PBEsol run on Sr₂NiH₄ [I4/mmm, No. 139] finished: average volume per atom = 13.7 Å3/atom
PBEsol run on Hf₅Te₄ [I4/m, No. 87], (001) plane strained biaxially by +1% finished: density of electronic states g(E) within roughly 0.2 eV on either side of the Fermi level = 0.492 states/eV per atom, strain energy = 1.234 meV atom⁻¹, average of the two in-plane principal stresses (tension taken as positive) = 0.928 GPa
MS-PBEl run on CrRu₃ [Pm3̄m, No. 221] finished: density of electronic states g(E) within roughly 0.2 eV on either side of the Fermi level = 0.978 states/eV per atom, Fermi velocity averaged over the Fermi surface = 4.586 10⁵ m/s
PBEsol run on Mn2Pd2Ni3 [C2/m] finished: mean bond length between the Mn site and its 12 nearest neighbours = 2.628 Å